Simulation summary

compound & case & functional & remark & result \\
\hline
F_O defect in amorphous InGaZnO$_{4}$ with a low mass density of 5.24 g cm⁻³ & charge -1, as a fluoride ion, with two electrons trapped near it, with F bonded to Ga at 1.88 Å, Zn at 2.02 Å, Zn at 2.37 Å & r2SCAN & a learned potential made the glass; in a larger cell the conduction band may take its electrons & highest harmonic wavenumber of the defect's atoms, with the host held 465 cm-1; Bader charge of that F -0.80 e \\
N on O's site in amorphous Ga-Zn oxide (Ga:Zn = 2:1) & charge -1, as a nitride ion, with N bonded to Ga at 1.92 Å, Ga at 1.95 Å, Ga at 1.97 Å, Ga at 1.97 Å & r2SCAN & a learned potential made the glass & highest harmonic wavenumber of the defect's atoms, with the host held 684 cm-1; Bader charge of that N -1.64 e \\
O interstitial in 2:1:2 (In:Ga:Zn) amorphous In-Ga-Zn oxide & charge -2, as an oxide ion, with O bonded to Zn at 1.89 Å, Ga at 1.94 Å, In at 2.15 Å, Ga at 2.35 Å & r2SCAN & a learned potential made the glass & highest harmonic wavenumber of the defect's atoms, with the host held 583 cm-1; Bader charge of that O -1.31 e \\
interstitial O in amorphous In-Ga-Zn oxide (In:Ga:Zn = 1:3:2) & charge -2, as an oxide ion, with O bonded to Ga at 1.91 Å, Ga at 1.92 Å, Zn at 1.96 Å, Zn at 2.05 Å & r2SCAN & a learned potential made the glass & highest harmonic wavenumber of the defect's atoms, with the host held 614 cm-1; Bader charge of that O -1.31 e \\
interstitial F in amorphous In-Ga-Zn oxide (In:Ga:Zn = 5:1:6) & charge -1, as a fluoride ion, with F bonded to Zn at 1.99 Å, In at 2.06 Å & r2SCAN & a learned potential made the glass & highest harmonic wavenumber of the defect's atoms, with the host held 462 cm-1; Bader charge of that F -0.78 e \\
interstitial chlorine in amorphous indium gallium oxide (In:Ga = 3:1) & charge -1, as a chloride ion, with Cl bonded to In at 2.63 Å, In at 2.72 Å, In at 2.84 Å & r2SCAN & a learned potential made the glass & highest harmonic wavenumber of the defect's atoms, with the host held 263 cm-1; Bader charge of that Cl -0.68 e \\
interstitial Cl in amorphous In-Ga oxide (In:Ga = 1:5) & charge -1, as a chloride ion, with Cl bonded to Ga at 2.33 Å, Ga at 2.67 Å & r2SCAN & a learned potential made the glass & highest harmonic wavenumber of the defect's atoms, with the host held 287 cm-1; Bader charge of that Cl -0.70 e \\
O interstitial in 1:4:1 (In:Ga:Zn) amorphous In-Ga-Zn oxide & charge -2, as an oxide ion, with O bonded to Ga at 1.88 Å, Zn at 2.02 Å, Zn at 2.11 Å, Ga at 2.20 Å & r2SCAN & a learned potential made the glass & highest harmonic wavenumber of the defect's atoms, with the host held 552 cm-1; Bader charge of that O -1.30 e \\